formula; space group; case; method; remark; result; lab value
Te3Se; Im-3m; -; LAK; doubtful; mixing energy relative to Te and Se in the Pm-3m structure -17.74 meV/atom; -
TiAl2; Cmmm; (010) face, 12.1 Å thick layer; PW91; -; workfunction 4.3 eV; -
GeSi2C2Sn; P3m1; (11-20) face, 7.1 Å thick layer; DFT-PBEsol; -; VBM depth below vacuum 4.4 eV; -
SiGe; R-3m; point defect V_Ge[0], 64-atom host supercell, Si-rich regime; MACE-MPA-0 (machine-learned potential); -; formation energy 2.5 eV; -
Y2BiO2; I4/mmm; -; DFT (r2SCAN); -; atomic volume 20 Å3/atom; -
dihafnium silicide; I4/mcm; -; DFT (LDA); -; ΔHf -0.8 eV atom⁻¹; formation enthalpy -190 kJ/mol (298 K)
β-tin Si; I41/amd; neutral Si interstitial, 32-atom cell, from the pure elements; PET-OMAD-S (machine-learned potential); -; formation energy 1.7 eV; -
GeBiSbSe4; -; point defect Sn_Sb in a sheet, 1 of 4 replaced; hybrid DFT (HSE06); doubtful; net μ_spin per cell 1 Bohr magnetons; -
Cs2MnH6; Fm-3m; -; DFT-PBEsol; -; harmonic mean of the directional hole effective masses 1.599 m₀; -
B2 HfCo; Pm-3m; -; rev-vdW-DF2; not the ground state; theoretical electronic band gap 0.0 eV; -
BaZrGe2; Pmn21; (100) face, 7.8 Å thick layer; DFT (LDA); -; workfunction 3.0 eV; -
MnNiP; P-62m; -; DFT (LDA); -; "density of states within about 0.4 eV of the Fermi energy 0.750 states/eV per atom; spin polarisation near the Fermi level -35.78 %; maximum local spin moment 2.037 Bohr magnetons"; -
CaFeCoP2; I-4m2; (100) face, 7.6 Å thick layer; PBE+D2; doubtful; density of states within about 0.2 eV of the Fermi energy 0.944 states/eV per atom; -
TiSe2O6; P21/c; point defect Sb_Ti, 1 of 4 replaced; PBE0; -; "theoretical maximum bandgap in the neighbourhood of the Fermi energy 2.144 eV; theoretical occupied-unoccupied gap 1.723 eV; net μ_spin per cell 1 Bohr magnetons; maximum local spin moment 0.163 Bohr magnetons"; -
CaCuF4; I4/mcm; neutral H interstitial, 24-atom cell; DFT-PBE; -; theoretical maximum bandgap in the neighbourhood of the Fermi energy 2.501 eV; -
MgCdZn2O4; Pm; -; PBE+U+D3(BJ); -; theoretical electronic band gap 0.8 eV; -
HfNbCN; P4/mmm; point defect V_Hf[0], +1.5% biaxial strain in the (001) plane of the ordered structure, 32-atom supercell; AM05; -; density of states within about 0.4 eV of the Fermi energy 0.337 states/eV per atom; -
NbSiC2; R3m; -; DFT-PBEsol; -; "density of states at the Fermi level 0.499 states/eV per atom; mean Fermi speed 3.350 10⁵ m/s"; -
Mg3Sn; P63/mmc; (0001) surface, 12.9 Å film; DFT (r2SCAN); -; workfunction 3.6 eV; -
cubic boron antimonide; -; -; DFT (LDA); -; "cell length a 5.183 Å; crystallographic density Dx 6.324 g cm⁻³; average distance from each atom to its closest neighbor 2.244 Å; mean bond length at the Sb site for 4-fold coordination 2.244 Å"; -
Zr4CN3; C2/m; (010) face, 6.5 Å thick layer; DFT (r2SCAN); -; density of states within about 0.2 eV of the Fermi energy 0.453 states/eV per atom; -
luzonite-type InGa3As4; -; point defect V_Ga[0], 32-site supercell; DFT-PBE; -; "avg. 1NN radial relaxation around the defect (+ outward, − inward) -0.212 Å; maximum host-atom displacement 0.254 Å"; -
Cd5S3Se2; Cm; neutral Cd vacancy (site 1 of 5), 30-atom cell; PBEsol+D3(BJ); doubtful; "net μ_spin per cell 0.398 Bohr magnetons; maximum local spin moment 0.096 Bohr magnetons"; -
In2Ga2P3Sb; Cmm2; -; DFT-PBE; -; theoretical occupied-unoccupied gap 0.097 eV; -